Calculated properties

## ordered Hf0.5Zr0.5O2 (No. 7), (Y_Zr + V_O) complex, polar orthorhombic phase, Hf and Zr in alternate (001) planes, charge 0, spin 1/2, on the O site with 1 Hf and 2 Zr at a mean 2.11 Å, about C1 symmetry, nucleus: O with 2 Hf at 2.08 to 2.16 Å, 1 Zr at 2.13 Å and 1 Y at 3.00 Å, 4.78 Å from the atom with the most spin
HSE06 results
smallest-magnitude principal value of the ¹⁷O hyperfine tensor: -4.84 MHz
¹⁷O A-tensor eigenvalue of intermediate magnitude: -4.87 MHz
largest-magnitude principal value of the ¹⁷O hyperfine tensor: -15.0 MHz
A_iso^core(¹⁷O): 2.44 MHz

## alpha-Al2O3 (No. 167), (C_O + C_O) complex, charge 0, spin 1, about C1 symmetry, nucleus: Al with 3 O at 1.77 to 1.83 Å and 2 C at 1.94 to 1.98 Å, 1.94 Å from the atom with the most spin
r2SCAN on HSE06 geometries results
remark: the isotropic part lacks core polarization
²⁷Al isotropic hyperfine coupling constant: 2.71 MHz
²⁷Al anisotropic hyperfine constant b (A∥ = a + 2b): 6.91 MHz

## the reaction HCO* → CO* + H* on Ir(100)
rev-vdW-DF2 results
remark: not checked against measurements
energy change of the surface reaction, each species adsorbed on its own: -0.87 eV

## amorphous Al2SiO5, reaction Al-O + NH3 → Al-NH2 + H-O of one molecule with one Al-O bond, at one 1.7 Å bond picked for a low transition state, with the attacked Al bonded to 4 O, and the leaving O to 2 Al at an angle of 126° to the bond, in the product
r2SCAN+rVV10 results
remark: a learned potential made the glass; other bonds change too; the attacked bond doesn't fully break
q_Bader(attacked Al): 2.51 e
Bader charge on the leaving O atom: -1.52 e
Bader charge on the N atom of the molecule: -1.63 e
partial charge (Bader) on the transferred H: 0.66 e